First-principles data

Crystal & Space group & Case & Method & Remark & Result & experiment \\
\hline
Sb3AsTe3 & C2/m & neutral lithium interstitial defect (Li_i), 42-atom cell, from the pure elements & HSE06+D3(BJ) & doubtful: it includes the strain energy of another functional's geometry & formation energy -0.95 eV & - \\
Sc4AlInN6 & Cmmm & - & PET-OMat-S+D3(BJ) (machine-learned potential) & - & atomic volume 11.1 Å^3/atom & - \\
CoPd & Pmma & - & DFT-LDA & - & net magnetization 1.08 μB per atom & CoPd (phase not stated): saturation moment per atom = 1.16 μB \\
Ca3LaPd4 & P4/mmm & Mg substituting for Ca (next to 6 Ca and 8 Pd), 1 in 12 & r²SCAN+SOC & doubtful & N(E) within ~0.4 eV of EF 0.370 states/eV per atom & - \\
RuPt3(110) slab & P4/mmm & 9.7 Å film & DFT (PBEsol) & - & surface energy per unit area 2.57 J/m² & - \\
La2AuZn4Al3 & P-4m2 & neutral lanthanum on the aluminum site (La_Al) (4-fold site), 30-atom cell & HSEsol & - & N(E) within ~0.4 eV of EF 0.337 states/eV per atom & - \\
InAl2NAs2 & P3m1 & (11-20) surface, 9.6 Å film & DFT-LDA & doubtful: it includes the strain energy of another functional's geometry & surface energy per unit area 0.76 J/m² & - \\
Sr2ScO3F & P4/nmm & neutral vacancy on the fluorine sublattice (V_F), 28-atom cell, from the pure elements & SevenNet-l3i5 (machine-learned potential) & - & formation energy 6.12 eV & - \\
La2Ni4AgSb3 & P-4m2 & - & r2SCAN meta-GGA & - & N(E) within ~0.4 eV of EF 0.524 states/eV per atom & - \\
BeHgZn2S4(11-20) slab & R3m & 5.6 Å film & DFT (PBEsol) & - & valence band maximum below the vacuum level 6.06 eV & - \\
ScAuAgGa(110) slab & F-43m & 9.2 Å film & r²SCAN+SOC & doubtful: it includes the strain energy of another functional's geometry & surface energy per unit area 1.04 J/m² & - \\
pyrite-type GeN2 & - & arsenic atom occupying a nitrogen lattice site (As_N), 6.25% As & SCAN0 & - & theoretical largest energy gap near the Fermi level 3.493 eV; theoretical occupied-unoccupied gap 3.493 eV & - \\